Simulation summary

| Formula | Symmetry | System | experiment | Method | Remark | Result |
|---|---|---|---|---|---|---|
| CuAu-ordered CuInS2 | P-4m2 | Pd substituting for In, 1 in 8 | undoped CuInS2 (chalcopyrite, I-42d): band gap = 1.5 eV (298 K) | HSE06 | doubtful: the moment doesn't fit the electron count, so bands are partly filled on this k-mesh | calculated maximum bandgap in the neighbourhood of the Fermi energy 0.298 eV; calculated gap between the highest occupied and lowest unoccupied levels 0.000 eV; net spin magnetization integrated over the cell 1.25 Bohr magnetons; largest atomic spin magnetic moment 0.754 Bohr magnetons |
| B-type Sc2O3 | - | point defect Pb_Sc (site 3 of 3), substituted fraction x = 1/12 | undoped Sc2O3 (Ia-3): band gap = 6.0 eV (approximate) | HSE06 | doubtful: a hybrid seldom loses a moment, so this one has probably kept a false state from its start | calculated maximum bandgap in the neighbourhood of the Fermi energy 2.394 eV; calculated gap between the highest occupied and lowest unoccupied levels 0.000 eV; net spin magnetization integrated over the cell 0.000 Bohr magnetons; largest atomic spin magnetic moment 0.000 Bohr magnetons |
| monoclinic Pb5SnSe3Te3 | Cm | - | - | r2SCAN | - | calculated maximum bandgap in the neighbourhood of the Fermi energy 0.674 eV; calculated gap between the highest occupied and lowest unoccupied levels 0.674 eV |
| orthorhombic InGa3As2Sb2 | Cmm2 | point defect Ge_As, x_Ge = 12.5% | - | HSE06 | - | calculated maximum bandgap in the neighbourhood of the Fermi energy 0.254 eV; calculated gap between the highest occupied and lowest unoccupied levels 0.000 eV |
| monoclinic Al8P2As3Sb3 | Cm | - | - | HISS | - | calculated maximum bandgap in the neighbourhood of the Fermi energy 1.666 eV; calculated gap between the highest occupied and lowest unoccupied levels 1.666 eV |
| trigonal ScIn4GaN6 | P3 | - | - | HSE06 | - | calculated maximum bandgap in the neighbourhood of the Fermi energy 1.905 eV; calculated gap between the highest occupied and lowest unoccupied levels 1.905 eV |
| monoclinic BaMgSiS4 | P21/m | point defect Al_Mg, substituted fraction x = 1/4 | - | HSE06 | - | calculated maximum bandgap in the neighbourhood of the Fermi energy 1.602 eV; calculated gap between the highest occupied and lowest unoccupied levels 1.091 eV; net spin magnetization integrated over the cell 1 Bohr magnetons; largest atomic spin magnetic moment 0.284 Bohr magnetons |
| tetragonal Si9C | I-4 | - | - | DD-r2SCANH | - | calculated maximum bandgap in the neighbourhood of the Fermi energy 1.304 eV; calculated gap between the highest occupied and lowest unoccupied levels 1.304 eV |
| In4AlP2As3 | Imm2 | neutral As-on-In antisite (site 3 of 4), 30-atom cell | - | PBEsol | - | calculated maximum bandgap in the neighbourhood of the Fermi energy 0.369 eV; calculated gap between the highest occupied and lowest unoccupied levels 0.369 eV |
| rhombohedral KIBr2 | R-3m | point defect Se_Br, substituted fraction x = 1/14 | - | HSE06 | - | calculated maximum bandgap in the neighbourhood of the Fermi energy 1.464 eV; calculated gap between the highest occupied and lowest unoccupied levels 1.112 eV; net spin magnetization integrated over the cell 1 Bohr magnetons; largest atomic spin magnetic moment 0.419 Bohr magnetons |
| orthorhombic NaScP2S6 | Fdd2 | point defect Ge_P, x_Ge = 12.5% | - | HSE06 | - | calculated maximum bandgap in the neighbourhood of the Fermi energy 2.707 eV; calculated gap between the highest occupied and lowest unoccupied levels 0.760 eV; net spin magnetization integrated over the cell 1 Bohr magnetons; largest atomic spin magnetic moment 0.095 Bohr magnetons |
| InAl3B2As6 | P1 | Ga substituting for B (site 1 of 2), 1 in 8 | - | r2SCAN+rVV10 | - | calculated maximum bandgap in the neighbourhood of the Fermi energy 0.251 eV; calculated gap between the highest occupied and lowest unoccupied levels 0.251 eV |
| tetragonal perovskite SrHfO3 | - | point defect Zr_Sr, substituted fraction x = 1/8 | undoped SrHfO3 (cubic perovskite, Pm-3m): band gap = 6.1 eV | RS-DDH | - | calculated maximum bandgap in the neighbourhood of the Fermi energy 4.160 eV; calculated gap between the highest occupied and lowest unoccupied levels 1.752 eV; net spin magnetization integrated over the cell 2 Bohr magnetons; largest atomic spin magnetic moment 0.965 Bohr magnetons |
| Sr2Hf3O8 | C2/m | - | - | DD-RSH-CAM | - | calculated maximum bandgap in the neighbourhood of the Fermi energy 7.621 eV; calculated gap between the highest occupied and lowest unoccupied levels 7.621 eV |
| monoclinic Y3Sc2GaN6 | Cm | point defect Va_N^0 (next to 1 Sc and 5 Y), 36-atom supercell | - | HSE06 | - | calculated maximum bandgap in the neighbourhood of the Fermi energy 1.203 eV; calculated gap between the highest occupied and lowest unoccupied levels 0.000 eV |
| Ra2YOsO6 | I4/mmm | neutral Y-on-Ra antisite, 40-atom cell | - | GAM | not the ground state | calculated maximum bandgap in the neighbourhood of the Fermi energy 0.268 eV; calculated gap between the highest occupied and lowest unoccupied levels 0.000 eV |